BiSn3InCu3 [Pmm2] (at 4.5 GPa) was studied in mBEEF (remark: doubtful: the k-mesh, or the interpolation on it, may be too coarse), where its density of electronic states g(E) within roughly 0.2 eV on either side of the Fermi level equals 0.337 states/eV per atom.
TaIr2Al5 [I4/mmm] was studied in r2SCAN meta-GGA, where its density of electronic states g(E) within roughly 0.2 eV on either side of the Fermi level equals 0.130 states/eV per atom, its Hill-averaged shear modulus GH equals 110.7 GPa, its Hill Young's modulus EH equals 274.2 GPa, its elastic modulus C11 equals 324.2 GPa, its elastic modulus C12 equals 113.0 GPa and its elastic modulus C13 equals 109.8 GPa.
SrMg2Au2Pb2 [R-3m] (on the lattice of SrMg2Au2Sn2) was studied in HSE06 hybrid DFT, where its density of electronic states g(E) within roughly 0.2 eV on either side of the Fermi level equals 0.245 states/eV per atom.
Al2Cr6O [P-3m1] was studied in DFT (PBEsol), where its density of electronic states g(E) within roughly 0.2 eV on either side of the Fermi level equals 0.939 states/eV per atom.
Hf3Zr3Ge2Si [P-62m] was studied in DFT-LDA, where its density of electronic states g(E) within roughly 0.2 eV on either side of the Fermi level equals 0.606 states/eV per atom.
Within rSCAN, Al3Co2 [P-3m1] is found to have a density of electronic states g(E) within roughly 0.2 eV on either side of the Fermi level of 0.759 states/eV per atom.
Within r2SCAN meta-GGA, IrFe5 [Cmmm] (at 2.5 GPa) is found to have a density of electronic states g(E) within roughly 0.2 eV on either side of the Fermi level of 0.504 states/eV per atom, a spin polarization near the Fermi level of -38.18 % and a maximum site-projected spin moment of 2.837 μB.
Ba5Si [P4/mmm] was studied in optPBE-vdW, where its density of electronic states g(E) within roughly 0.2 eV on either side of the Fermi level equals 1.439 states/eV per atom.
Ni4Sr2GeP3 [Amm2] was studied in DFT (PBEsol) (remark: doubtful: it relaxed to a cell whose proportions differ from the given one's by over 8%), where its density of electronic states g(E) within roughly 0.2 eV on either side of the Fermi level equals 0.549 states/eV per atom.
ordered Sn1.5Si0.5C [P1] (at 5 GPa) was studied in r2SCAN meta-GGA, where its density of electronic states g(E) within roughly 0.2 eV on either side of the Fermi level equals 0.110 states/eV per atom.
Sn2Cd3SeTe4 [Imm2] (in the Pb3Sn2SeTe4 lattice) was studied in DFT (PBEsol), where its density of electronic states g(E) within roughly 0.2 eV on either side of the Fermi level equals 0.243 states/eV per atom.
Within DFT (PBEsol), In2Sc6CN [P4/mmm] is found to have a density of electronic states g(E) within roughly 0.2 eV on either side of the Fermi level of 0.377 states/eV per atom, a Hill-averaged shear modulus GH of 88.81 GPa, a Hill Young's modulus EH of 209.9 GPa, an elastic modulus C11 of 232.2 GPa, an elastic modulus C12 of 48.50 GPa and an elastic modulus C13 of 48.42 GPa.
WTa3C4 [Pm-3m] was studied in TM, where its density of electronic states g(E) within roughly 0.2 eV on either side of the Fermi level equals 0.344 states/eV per atom.
Within r²SCAN+D3(BJ), In3Te4 [R-3m] (uniaxially strained by +3% along [0001], zero transverse strain) is found to have a density of electronic states g(E) within roughly 0.2 eV on either side of the Fermi level of 0.190 states/eV per atom, a strain energy Es of 2.757 meV per atom and a σ (uniaxial, tension positive) of 0.853 GPa.
ZrW2TaC4 [C2/m] was studied in DFT (PBEsol), where its density of electronic states g(E) within roughly 0.2 eV on either side of the Fermi level equals 0.272 states/eV per atom.
Within MGGAC, Ag2F3 [P4/mmm] is found to have a density of electronic states g(E) within roughly 0.2 eV on either side of the Fermi level of 0.391 states/eV per atom.
Within DFT (PBEsol), CoZr2Si2 [Immm] is found to have a density of electronic states g(E) within roughly 0.2 eV on either side of the Fermi level of 0.600 states/eV per atom.
ScRhSnAl4 [P4/mmm] (+0.5% biaxial strain in the (100) plane) was studied in HISS, where its density of electronic states g(E) within roughly 0.2 eV on either side of the Fermi level equals 0.235 states/eV per atom, its strain energy Es equals 0.615 meV per atom and its avg. in-plane stress (+ = tension) equals 1.143 GPa.
Cu3Co2W3 [P-62m] was studied in DFT (PBEsol), where its density of electronic states g(E) within roughly 0.2 eV on either side of the Fermi level equals 0.959 states/eV per atom.
TcCl6 [P-31m] was studied in r2SCAN meta-GGA, where its density of electronic states g(E) within roughly 0.2 eV on either side of the Fermi level equals 0.479 states/eV per atom, its spin polarization near the Fermi level equals 99.94 % and its maximum site-projected spin moment equals 1.127 μB.
MoWNbSe6 [Cm] (at 2 GPa) was studied in HSE06+D3(BJ), where its density of electronic states g(E) within roughly 0.2 eV on either side of the Fermi level equals 0.302 states/eV per atom.
Within DFT-LDA, FeNb6Sb2 [P-62m] (in the Nb6FeBi2 lattice) is found to have a density of electronic states g(E) within roughly 0.2 eV on either side of the Fermi level of 0.775 states/eV per atom.
ZrV2S4Te2 [P-3m1] was studied in rev-vdW-DF2, where its density of electronic states g(E) within roughly 0.2 eV on either side of the Fermi level equals 0.540 states/eV per atom, its spin polarization near the Fermi level equals 53.14 % and its maximum site-projected spin moment equals 1.054 μB.
La2NBr2 [P-3m1] was studied in r²SCAN+D3(BJ), where its density of electronic states g(E) within roughly 0.2 eV on either side of the Fermi level equals 0.378 states/eV per atom.
ZnNi6Zr [P-6m2] was studied in OFR2, where its density of electronic states g(E) within roughly 0.2 eV on either side of the Fermi level equals 1.031 states/eV per atom, its spin polarization near the Fermi level equals -27.82 % and its maximum site-projected spin moment equals 0.108 μB.
Within rMS-RPBEl, Mo3Nb2Ta [P2/m] is found to have a density of electronic states g(E) within roughly 0.2 eV on either side of the Fermi level of 0.648 states/eV per atom.
ordered Sr0.5Ca0.5PdAl2Si [C2] ((100) plane strained biaxially by -2.4%) was studied in r2SCAN meta-GGA, where its density of electronic states g(E) within roughly 0.2 eV on either side of the Fermi level equals 0.259 states/eV per atom and its avg. in-plane stress (+ = tension) equals -3.939 GPa.
Cu2Co5Ru [Immm] (strained +1.5% in shear between [001] and [100]) was studied in LDA (VWN), where its density of electronic states g(E) within roughly 0.2 eV on either side of the Fermi level equals 1.399 states/eV per atom, its spin polarization near the Fermi level equals -44.03 % and its maximum site-projected spin moment equals 1.490 μB.
Within v2-sregTM, Rh3ScB [Pm-3m] is found to have a density of electronic states g(E) within roughly 0.2 eV on either side of the Fermi level of 0.642 states/eV per atom.
Within r2SCAN meta-GGA, NiRu2Ge2 [P4/mbm] (at 5 GPa) is found to have a density of electronic states g(E) within roughly 0.2 eV on either side of the Fermi level of 0.768 states/eV per atom.
CaZn2Ga [R-3m] (on the lattice of CaCu2Ga) was studied in r2SCAN meta-GGA, where its density of electronic states g(E) within roughly 0.2 eV on either side of the Fermi level equals 0.402 states/eV per atom, its avg. Fermi velocity vF equals 7.199 10⁵ m/s, its Hill-averaged shear modulus GH equals 30.60 GPa, its Hill Young's modulus EH equals 80.11 GPa, its elastic modulus C11 equals 158.3 GPa and its elastic modulus C12 equals 53.12 GPa.
Within DFT (PBEsol), Pt3Hf5 [P-4m2] (in the Ti5Pt3 lattice) is found to have a density of electronic states g(E) within roughly 0.2 eV on either side of the Fermi level of 0.544 states/eV per atom.